DFT results

compound & space group & system & theory & remark & specific surface energy [J m-2] & observed \\
\hline
stishovite (SiO2) & P42/mnm & (110) surface, 8.9 Å film & DFT-PBEsol & - & 1.44 & SiO2 (amorphous, fused silica): mean surface energy 0.3 J/m² (approximate, solid-vapour) \\
alpha-MnTe & P63/mmc & (11-20) surface, 8.4 Å film & DFT-PBE & not the ground state & 0.43 & - \\
AuO$_2$ & I4$_1$/amd, tetragonal & (001) slab, 11.8 Å slab & DFT-PBEsol & - & 1.51 & - \\
PdRuGeSi & P2$_1$, monoclinic & (100) slab, 9.6 Å slab & PET-MAD-S 1.6 (machine-learned potential) & - & 1.53 & - \\
MnMgN$_2$ & I$\bar{4}$2d, tetragonal & (110) slab, 4.8 Å slab & MACE-MPA-0 (machine-learned potential) & - & 1.16 & - \\
CuPt-ordered AlGaAs$_2$ & - & (11$\bar{2}$0) slab, 6.1 Å slab & PET-OMat-S (machine-learned potential) & - & 0.67 & - \\
ZnMgSSe & R3m, rhombohedral & (11$\bar{2}$0) slab, 10.0 Å slab & MACE-MPA-0 (machine-learned potential) & - & 0.39 & - \\
Pt$_2$Ge$_3$ & Pnma, orthorhombic & (001) slab, 9.3 Å slab & PET-OMat-S (machine-learned potential) & - & 0.96 & - \\
SnInAg & P3m1, trigonal & (11$\bar{2}$0) slab, 8.4 Å slab & PET-OMat-S (machine-learned potential) & - & 0.31 & - \\
Cs2HfCl6 & Fm-3m & (110) surface, 10.9 Å film & DFT-r2SCAN & doubtful: it includes the strain energy of another functional's geometry & 0.11 & - \\
hexagonal close-packed Pb & - & (0001) slab, 14.6 Å slab & DFT (LDA) & - & 0.49 & Pb (Fm-3m): mean surface energy 0.61 J/m² \\
NaBaP & P-62m & (10-10) surface, 6.8 Å film & r²SCAN+D3(BJ)-ATM & - & 0.75 & - \\
Sc3In2N5 & C2/m & (100) surface, 18.4 Å film & PET-MAD-S 1.6 (machine-learned potential) & - & 2.60 & - \\
Mo & Im-3m & (111) surface, 5.4 Å film & MEAM (force field) & - & 2.96 & Mo (Im-3m): mean surface energy 2.6 J/m² \\
W$_2$TaCN$_2$ & Amm2, orthorhombic & (010) slab, 13.2 Å slab & DFT-PBE & - & 2.38 & - \\
B1 TiC & - & (001) slab, 8.6 Å slab & PET-MAD-S 1.6 (machine-learned potential) & - & 2.00 & TiC (Fm-3m): mean surface energy 1.19 J/m² (polycrystal) \\
GaLiAu & F$\bar{4}$3m, cubic & (110) slab, 19.1 Å slab & DFT-PBEsol & - & 0.69 & - \\
VTaO$_5$ & P2$_1$/m, monoclinic & (010) slab, 9.4 Å slab & DFT-PBE & - & 0.64 & - \\
Ca$_3$SrO$_4$ & C2/m, monoclinic & (010) slab, 8.6 Å slab & optB88-vdW & doubtful: it includes the strain energy of another functional's geometry & 1.66 & - \\
MoNaSO & R3m, rhombohedral & (11$\bar{2}$0) slab, 6.1 Å slab & PET-MAD-S 1.6 (machine-learned potential) & doubtful: the cells may differ in a second way, such as a distortion that only some of them made, so their differences needn't come from the stated change & 0.38 & - \\
Rh & Fm-3m & (001) surface, 3.8 Å film & MEAM (force field) & - & 2.91 & - \\
CoNi2Si6 & I4/mmm & (100) surface, 7.6 Å film & DFT-PBE & - & 1.36 & - \\
TiGeSi & Fdd2, orthorhombic & (100) slab, 4.9 Å slab & PET-OMat-S (machine-learned potential) & - & 1.14 & - \\
osbornite (TiN) & - & (001) slab, 4.2 Å slab & vdW-DF & doubtful: it includes the strain energy of another functional's geometry & 1.32 & - \\